## F diffusion along the coincidence interface of Ru(0001) with Si-terminated 3C-SiC(111), matched at 4:3 surface cells, rotated by 30°, SiC strained by 1.4% and 1.4%
GGA-PBEsol results
remark: the same calculation in r2SCAN missed its lab check; an idealized interface; not relaxed in its magnetic state
migration barrier of the pair of substitutional F and a vacancy on Ru sites (along [2-1-10]): 2.36 eV
migration barrier of the pair of substitutional F and a vacancy on Ru sites (along [01-10]): 2.36 eV